Calculated properties

r²SCAN run on Au (0001) surface (R-3m, #166), d_slab = 21.4 Å finished: surface energy = 0.87 J m⁻² [measured: Au (Fm-3m): mean surface energy = 1.39 J/m² (at melting point)]
optB88-vdW run on B20 AlPd (110) surface, d_slab = 3.4 Å (remark: doubtful: it includes the strain energy of another functional's geometry) finished: surface energy = 1.64 J m⁻²
r²SCAN+SOC run on ordered Ge0.5Si0.5C (100) surface (Ama2, #40), d_slab = 7.9 Å (remark: doubtful: it includes the strain energy of another functional's geometry) finished: surface energy = 0.21 J m⁻²
HSE06 run on Ni3Pd (11-20) surface (R-3m, #166), d_slab = 3.9 Å (remark: doubtful: it includes the strain energy of another functional's geometry) finished: surface energy = 1.51 J m⁻²
HSE06 run on Zn3Cu2 (100) surface (Fdd2, #43), d_slab = 6.5 Å (remark: doubtful: it includes the strain energy of another functional's geometry) finished: surface energy = 0.94 J m⁻²
PET-OMAD-S (machine-learned potential) run on ZrMgN2 (110) surface (I41/amd, #141), d_slab = 7.9 Å finished: surface energy = 2.70 J m⁻²
PET-OMAD-S (machine-learned potential) run on IrRuTaMg (110) surface (F-43m, #216), d_slab = 19.8 Å finished: surface energy = 2.33 J m⁻²
PBEsol run on MnTiF6 (Fm-3m), (001) surface, 7.9 Å film finished: surface energy = 0.22 J m⁻²
r²SCAN+SOC run on AuPd2Hf (110) surface (P4/mmm, #123), d_slab = 9.7 Å (remark: doubtful: it includes the strain energy of another functional's geometry) finished: surface energy = 1.38 J m⁻²
OFR2 run on Ag6YMg5 (001) surface (P2/m, #10), d_slab = 21.3 Å (remark: doubtful: it includes the strain energy of another functional's geometry) finished: surface energy = 0.93 J m⁻²
r²SCAN+SOC run on Ga2Ag2Mg2Ba (10-11) surface (R-3m, #166), d_slab = 11.6 Å (remark: doubtful: it includes the strain energy of another functional's geometry) finished: surface energy = 0.97 J m⁻²
HSE03 run on Pt6Y2P (0001) surface (R-3m, #166), d_slab = 11.3 Å (remark: doubtful: it includes the strain energy of another functional's geometry) finished: surface energy = 0.96 J m⁻²
r²SCAN+rVV10 run on GaPtZrLi (110) surface (F-43m, #216), d_slab = 8.9 Å finished: surface energy = 1.90 J m⁻²
BEEF-vdW run on Pd4NiAl5 (P4/mmm), (110) surface, 8.5 Å film (remark: doubtful: it includes the strain energy of another functional's geometry) finished: surface energy = 1.31 J m⁻²
r²SCAN run on NbFeGe2 (100) surface (P4/nmm, #129), d_slab = 5.4 Å (remark: doubtful) finished: surface energy = 1.97 J m⁻²
TM run on PtYbGe (001) surface (Pnma, #62), d_slab = 14.9 Å (remark: doubtful: it includes the strain energy of another functional's geometry) finished: surface energy = 1.58 J m⁻²
PBEsol run on Ca2Zn3 (Immm), (100) surface, 4.4 Å film finished: surface energy = 0.89 J m⁻²
HSEsol+SOC run on PtBiS (P213), (001) surface, 12.6 Å film (remark: doubtful: it includes the strain energy of another functional's geometry) finished: surface energy = 0.42 J m⁻²
SevenNet-0 (machine-learned potential) run on IrYO4 (001) surface (P21/c, #14), d_slab = 7.2 Å finished: surface energy = 0.92 J m⁻²
LDA run on CsHgBrI2 (P21/m), (010) surface, 16.8 Å film (remark: doubtful: it includes the strain energy of another functional's geometry) finished: surface energy = 0.11 J m⁻²
MACE-MPA-0 (machine-learned potential) run on Co2NiCu (I-4m2), (100) surface, 7.0 Å film finished: surface energy = 2.13 J m⁻²
SevenNet-0 (machine-learned potential) run on MnFe2PdNi2 (P4/mmm), (110) surface, 3.7 Å film finished: surface energy = 1.41 J m⁻²
MACE-MPA-0 (machine-learned potential) run on Hg2U (10-10) surface (P6/mmm, #191), d_slab = 8.8 Å finished: surface energy = 0.69 J m⁻²
HSE06 run on ordered Zr0.5Ti0.5B2 (11-20) surface (P6/mmm, #191), d_slab = 7.7 Å (remark: doubtful: it includes the strain energy of another functional's geometry) finished: surface energy = 4.01 J m⁻²
r²SCAN run on Pd7Nb (100) surface (I4/mmm, #139), d_slab = 5.9 Å finished: surface energy = 1.97 J m⁻²
PBEsol+SOC run on Cu2CoRu (110) surface (P4/mmm, #123), d_slab = 3.5 Å finished: surface energy = 2.20 J m⁻²
r²SCAN+rVV10 run on CuV5 (010) surface (Cmmm, #65), d_slab = 18.0 Å finished: surface energy = 3.41 J m⁻²
LDA run on Ta2Se3 (110) surface (P21/m, #11), d_slab = 11.9 Å (remark: doubtful: it includes the strain energy of another functional's geometry) finished: surface energy = 1.52 J m⁻²
PBEsol run on AuIr2Si2 (101) surface (I4/mmm, #139), d_slab = 6.9 Å finished: surface energy = 2.18 J m⁻²
HISS run on In2MgSr2 (100) surface (P4/mbm, #127), d_slab = 11.9 Å (remark: doubtful: it includes the strain energy of another functional's geometry) finished: surface energy = 0.60 J m⁻²
vdW-DF3-opt2 run on NbP2 (010) surface (C2/m, #12), d_slab = 9.7 Å (remark: doubtful: it includes the strain energy of another functional's geometry) finished: surface energy = 2.12 J m⁻²
MS-PBEl run on Pt2CuGa (I4/mmm), (100) surface, 9.9 Å film (remark: doubtful: it includes the strain energy of another functional's geometry) finished: surface energy = 1.82 J m⁻²